Simulation summary

Q: What does HSE06 give for interstitial H near the interface of Al2O3 on As-terminated In0.5Ga0.5As(001) (9.2 Å into the In0.5Ga0.5As from interface 1, the upper As-terminated (001) face of In0.5Ga0.5As against Al2O3, bonded to 1 As + 1 In at charge +1, bonded to 1 Ga at charge -1) (remark: one site in one model; one charge is only metastable; this method missed its lab check; includes rebonding)?
A: The vertical level above valence band of In0.5Ga0.5As (charge 0 to +1) is 0.76 eV, the relaxation energy after the vertical transition (charge 0 to +1) is 0.37 eV and the mass-weighted displacement ΔQ between the charge states (+1/0) is 9.7 amu^½ Å.